Ta4Zr2C3 (space group P31m) | HSE06 (remark: without LO-TO splitting) | maximum zone-center phonon frequency (no LO-TO splitting) 659 1/cm
AlIrMnTa (space group F-43m, No. 216), +0.75% [111] uniaxial strain | HSE06 (remark: without LO-TO splitting) | maximum zone-center phonon frequency (no LO-TO splitting) 322 1/cm
ilmenite-type SnCdO₃, -1.5% [11-20] uniaxial strain | r2SCAN (remark: without LO-TO splitting) | maximum zone-center phonon frequency (no LO-TO splitting) 627 1/cm
BiOF (space group R-3m, No. 166), same cell size and shape as ErOF | MACE-MPA-0+D3(BJ) (machine-learned potential) (remark: without LO-TO splitting) | maximum zone-center phonon frequency (no LO-TO splitting) 448 1/cm
GeSi5C2 (space group Pmm2), +1.2% uniaxial strain along [100] | HSE06 (remark: without LO-TO splitting) | maximum zone-center phonon frequency (no LO-TO splitting) 690 1/cm
In₂CaTe₄ (space group I4/m, No. 87) | PBEsol (remark: without LO-TO splitting) | maximum zone-center phonon frequency (no LO-TO splitting) 189 1/cm
AlB₂N₃ (space group I-4m2, No. 119), biaxially strained by -0.5% in the (001) plane | PBEsol (remark: without LO-TO splitting) | maximum zone-center phonon frequency (no LO-TO splitting) 1114 1/cm
Al5P2AsBi2 (space group I-4m2) | HISS (remark: without LO-TO splitting) | maximum zone-center phonon frequency (no LO-TO splitting) 433 1/cm
Sr4CdO5 (space group I4/mmm) | r2SCAN (remark: without LO-TO splitting) | maximum zone-center phonon frequency (no LO-TO splitting) 524 1/cm
B1 ZrN, shear strain of +2.25% between the [001] and [110] directions | HSE06 (remark: without LO-TO splitting) | maximum zone-center phonon frequency (no LO-TO splitting) 510 1/cm
C₅P₄ (space group R3c, No. 161), external pressure of 0.5 GPa | HSE06+D3(BJ) (remark: without LO-TO splitting) | maximum zone-center phonon frequency (no LO-TO splitting) 1604 1/cm
B₂Al₄AsSb₅ (space group P3m1, No. 156), shear strain of +6.75% between the [0001] and [1-100] directions | PBEsol (remark: without LO-TO splitting) | maximum zone-center phonon frequency (no LO-TO splitting) 536 1/cm
RbBrF₂ (space group P6₃/mmc, No. 194), biaxially strained by +1% in the (0001) plane | SevenNet-0 (machine-learned potential) (remark: without LO-TO splitting) | maximum zone-center phonon frequency (no LO-TO splitting) 422 1/cm
CaCu2Sn2 (space group C2/m), on the lattice of SrCu2Sn2 | r2SCAN (remark: without LO-TO splitting) | maximum zone-center phonon frequency (no LO-TO splitting) 202 1/cm
CdAu₃Sc₄ (space group R-3m, No. 166), external pressure of 3 GPa | MACE-MPA-0 (machine-learned potential) (remark: without LO-TO splitting) | maximum zone-center phonon frequency (no LO-TO splitting) 195 1/cm
CrFeIr2 (space group I-4m2) | r2SCAN (remark: without LO-TO splitting) | maximum zone-center phonon frequency (no LO-TO splitting) 287 1/cm
alpha-cristobalite GeO2 (space group P41212) | r2SCAN (remark: without LO-TO splitting) | maximum zone-center phonon frequency (no LO-TO splitting) 948 1/cm [experiment: GeO2 (rutile, P42/mnm): highest zone-centre phonon = 870 cm⁻¹ (single crystal, B2g, Raman)]
Ag2SnSb (space group R-3m) | r2SCAN (remark: doubtful: it relaxed to a cell whose proportions differ from the given one's by over 8%; without LO-TO splitting) | maximum zone-center phonon frequency (no LO-TO splitting) 121 1/cm
chalcopyrite CuBSe2 (space group I-42d), -3% biaxial strain in the (100) plane | HISS+SOC (remark: without LO-TO splitting) | maximum zone-center phonon frequency (no LO-TO splitting) 661 1/cm
Mg2Pd3Zn (space group P4/mmm) | N12 (remark: without LO-TO splitting) | maximum zone-center phonon frequency (no LO-TO splitting) 280 1/cm
Rh₅Ti (space group Cmmm, No. 65) | r2SCAN (remark: without LO-TO splitting) | maximum zone-center phonon frequency (no LO-TO splitting) 257 1/cm
WFr₂OCl₅ (space group I4mm, No. 107), external pressure of 2 GPa | r2SCAN (remark: without LO-TO splitting) | maximum zone-center phonon frequency (no LO-TO splitting) 966 1/cm
MoTi₃Si₂Ge₂ (space group Pmm2, No. 25) | PBEsol (remark: without LO-TO splitting) | maximum zone-center phonon frequency (no LO-TO splitting) 403 1/cm
Ga₃P₂As (space group I-4m2, No. 119) | GFN1-xTB (tight binding) (remark: without LO-TO splitting) | maximum zone-center phonon frequency (no LO-TO splitting) 327 1/cm
L12 Pd₃Ti, +2% biaxial strain in (001), no Poisson relaxation | MEAM (force field) (remark: without LO-TO splitting) | maximum zone-center phonon frequency (no LO-TO splitting) 241 1/cm
Fr2TlInCl6 (space group Fm-3m) | r2SCAN (remark: without LO-TO splitting) | maximum zone-center phonon frequency (no LO-TO splitting) 281 1/cm
Tl₂Al₂OSe₃ (space group P3m1, No. 156) | PBEsol (remark: without LO-TO splitting) | maximum zone-center phonon frequency (no LO-TO splitting) 387 1/cm
Rb₂SCl₄IBr (space group I4mm, No. 107) | MACE-MPA-0 (machine-learned potential) (remark: without LO-TO splitting) | maximum zone-center phonon frequency (no LO-TO splitting) 296 1/cm
Ni₁₀SnMn (space group C2/m, No. 12) | r2SCAN (remark: without LO-TO splitting) | maximum zone-center phonon frequency (no LO-TO splitting) 296 1/cm
V₂Mg₃O₈ (space group Cmce, No. 64), biaxially strained by +0.5% in the (100) plane | r2SCAN (remark: without LO-TO splitting) | maximum zone-center phonon frequency (no LO-TO splitting) 924 1/cm
chalcopyrite AlAgSe₂ (space group I-42d, No. 122), -1% [100] uniaxial strain | PBEsol (remark: without LO-TO splitting) | maximum zone-center phonon frequency (no LO-TO splitting) 353 1/cm
Bi₂SrO₄ (space group R-3m, No. 166) | HSE06+D3(BJ) (remark: without LO-TO splitting) | maximum zone-center phonon frequency (no LO-TO splitting) 719 1/cm